Computed values

YRuZn2 [No. 139] by PET-OMAD-S (machine-learned potential) => elastic tensor component C44 63.25 GPa, Hill-averaged Poisson ratio 0.362, v_L (polycrystal) 4.523 km s⁻¹, polycrystalline shear wave velocity 2.103 km s⁻¹, elastic Debye temperature θ_D 278.1 K
Sr2AsCl [No. 166], (0001) in-plane biaxial strain of +3%, no out-of-plane cell relaxation by DFT-r2SCAN => softest optical mode frequency at q = 0 (negative if unstable) 62.65 cm-1, one-third of the trace of the high-frequency dielectric tensor 4.874, polarization-averaged long-wavelength refractive index 2.208
Ca4La2AlInO2 [No. 139] by TM => near-Fermi-level density of states (DOS, window half-width ≈ 0.4 eV) 0.321 states/eV per atom
YGe2 [No. 191], same cell size and shape as YSi2 by r2SCAN-L => near-Fermi-level density of states (DOS, window half-width ≈ 0.2 eV) 0.551 states/eV per atom, average v_F 7.154 10⁵ m/s
Ca3Sn [No. 221] by DFT-PBEsol => softest optical mode frequency at q = 0 (negative if unstable) 96.19 cm-1
NaScTe2 [No. 164] by DFT (LDA) (remark: doubtful: it includes the strain energy of another functional's geometry) => E_f -1.19 eV per atom
magnesium germanium nitride [No. 122], pressure: 6 GPa by DFT-r2SCAN => mean atomic volume 11.3 Å^3/atom
ZrRuAl [No. 63] by HISS => near-Fermi-level density of states (DOS, window half-width ≈ 0.2 eV) 0.379 states/eV per atom